At the MACE-MPA-0 (machine-learned potential) level, a (110)-oriented surface of Heusler Ni2MnSn (t_film = 6.4 Å) shows a surface energy γ of 1.26 J m⁻². According to r2SCAN meta-GGA, Hf substituting for Sc in ScOs2 [P63/mmc] (1 in 12) has an a-axis lattice constant of 5.170 Å, a cell length c of 8.563 Å, an average distance from the impurity site to the 16 nearest atoms of 3.075 Å and a change in average atomic volume of 0.008 %. According to DFT (PBEsol), a neutral As-on-In antisite (next to 4 Sb) in In2AlSb2As [P3m1] (24-atom cell) has a mean radial displacement of the defect's first coordination shell (positive outward) of -0.009 Å and a maximum atomic displacement in the host lattice of 0.029 Å. At the HSE06 hybrid DFT level, a neutral Ti-on-Nb antisite defect (TiNb) in tetragonal TiNbO4 [P-42_1m] (calculated in a cell of 24 atoms) shows a net spin magnetic moment per cell of 3 Bohr magnetons and a largest on-site spin moment of 0.508 Bohr magnetons. At the DFT (PBE) level, a neutral O vacancy defect (VO) (site 3 of 3) in orthorhombic Fe4O3F5 [Amm2] (24-atom supercell, referenced to the pure elements) (remark: doubtful) shows a formation energy of 2.88 eV. According to DFT-LDA, a (11-20)-oriented surface of rhombohedral Zn2SeTe [R3m] (t_film = 8.3 Å) has a surface energy γ of 0.45 J m⁻². At the r2SCAN meta-GGA level, a neutral Ga-on-As antisite defect (GaAs) (site 6 of 7) in rhombohedral Ga4Al3As7 [R3m] (56-atom supercell, referenced to the pure elements) (remark: doubtful) shows a formation energy of 3.09 eV. According to PET-OMAD-S (machine-learned potential), orthorhombic Ta3Nb [Cmmm] has a mean atomic volume of 17.6 Å^3/atom. According to DFT (PBEsol), CaSb2 [Cmcm] has an electronic density of states near the Fermi level (within about 0.2 eV) of 0.294 states/eV per atom. At the WC level, a (001)-oriented surface of tetragonal PdAu2 [I4/mmm] (t_film = 18.1 Å) (remark: doubtful: it includes the strain energy of another functional's geometry) shows a surface energy γ of 1.47 J m⁻². At the DFT-LDA level, a (001) surface slab of Ag (approx. thickness 8 Å, Co instead of the outermost Ag) shows a magnetization M of 0.93 μB/atom. According to DFT (PBE), a (100)-oriented surface of orthorhombic CoAgIr [Imm2] (t_film = 5.4 Å) has an E_vac − EF of 4.01 eV. In the lab, Ni (Fm-3m) shows an ordered moment of 0.6 μB (fcc, for Ni, 0 K, neutron diffraction). According to DFT (PBEsol), Ni [Fm-3m] has an electronic density of states near the Fermi level (within about 0.2 eV) of 1.708 states/eV per atom, a ⟨vF⟩ of 2.819 10⁵ m/s, a spin polarization ratio near the Fermi energy of -79.49 % and a largest on-site spin moment of 0.704 Bohr magnetons. According to PBE0@PBE, the (11-20) surface of CsLaNF [R3m] (3.9 Å film) has an electron affinity (EA) of 0.76 eV. At the rSCAN level, hexagonal Pt6Si2Ge [P-6] (remark: doubtful: it includes the strain energy of another functional's geometry) shows an enthalpy of mixing ΔH_mix from the P-62m end members Pt2Ge and Pt2Si of -9.064 meV atom⁻¹. According to PET-MAD-S 1.6 (machine-learned potential), trigonal AlIn2B3N6 [P31m] has a mean atomic volume of 9.7 Å^3/atom.